Simulation summary

Hf2Zr3O10 (I4/mmm), +1% biaxial strain in the (001) plane by PBE => hole effective mass (harmonic mean over directions) 0.711 m_e, E_strained − E_unstrained 3.747 meV per atom, average in-plane normal stress (+ tensile, − compressive) 5.776 GPa
Na2CoGeO4 (Pmn21, #31) by PBE+U => largest local magnetic moment (spin contribution) 2.668 Bohr magnetons [lab value: Na2CoGeO4 (phase not stated): ordered moment = 3 μB (for Co, 1.2 K)]
Sc2RuFeO6 (R3) by PET-OMat-S (machine-learned potential) (remark: without LO-TO splitting) => top zone-centre optical mode 563 cm⁻¹
cubic perovskite strontium zirconate by GW (G₀W₀@PBE) => calculated E_gap 4.93 eV